{"compound": "VCl3", "space_group": "C2/m", "method": "r2SCAN+D3(BJ)+SOC", "highest spin moment of any atom [μ_B]": 1.870, "magnitude of the largest atomic orbital magnetic moment [μ_B]": 0.038}